{"compound": "B2CTe", "space_group": "I-42d", "method": "HSE06 hybrid DFT", "theoretical smallest direct gap [eV]": 0.989, "hole mass (harmonic mean over directions) [m_e]": 0.376}
{"compound": "ScTaO4", "space_group": "Pnc2", "method": "RPA@r2SCAN", "formation energy [eV/atom]": -3.43}
{"compound": "La2NiC2", "space_group": "I4/mmm", "method": "HSE06 hybrid DFT", "remark": "without LO-TO splitting", "highest zone-center phonon [cm-1]": 685}
{"compound": "Mn3Pt", "space_group": "P4mm", "method": "GGA-PBEsol", "remark": "not the ground state", "formation energy [eV/atom]": -0.11}
{"compound": "Cs2Na2HgP2", "space_group": "R-3m", "method": "r2SCAN meta-GGA", "formation energy [eV/atom]": -0.42}
{"compound": "Al4P3As", "space_group": "R3m", "system": "under biaxial strain of -1.5% in the (0001) plane", "method": "GGA-PBEsol", "lowest optical phonon at the zone centre (negative if imaginary) [cm⁻¹]": 65.48, "mean lattice thermal conductivity at 300 K [W/(m K)]": 41.77, "lattice thermal conductivity across the c axis at 300 K [W/(m K)]": 48.68, "mean lattice thermal conductivity at 300 K with a single isotope of each element [W/(m K)]": 41.77}
{"compound": "Mn5HgS2Te4", "space_group": "P3m1", "system": "lattice fixed to that of Cd5HgS2Te4", "method": "HSE06 hybrid DFT", "magnetic moment [μB/atom]": 2.08}
{"compound": "MgCdO2", "space_group": "R3m", "method": "GGA-PBEsol", "lowest optical phonon at the zone centre (negative if imaginary) [cm⁻¹]": 83.68}